DFT results

Formula; Case; Method; Remark; kB T² d ln k/dT for the reaction from the adsorbed state at 250 °C [eV]; log10 of the first-order rate constant for reaction of the adsorbed species, in s⁻¹, at 250 °C; lg(k_rev/s⁻¹), T = 250 °C; log10 of the site-normalised forward rate (s⁻¹) at 250 °C, reverse step neglected
SiOCH model surface of methylated a-SiO2 (2.8 Si-CH3/nm², 1.4 OH/nm²); reaction O-H* + Ru(C6H6)(chd) → O-Ru(C6H6)(chd·H)* (Ru(C6H6)(chd) = (benzene)(1,3-cyclohexadiene)ruthenium), 1.45 nm² cell, gas at 10 Pa; transition-state theory on optB88-vdW//r2SCAN+rVV10; "r2SCAN+rVV10 missed its lab check on sticking probabilities; a lower path may exist; one patch of a glass that a learned potential made; the slab may have a lower form"; 0.91; 2.9; 4.8; -2.9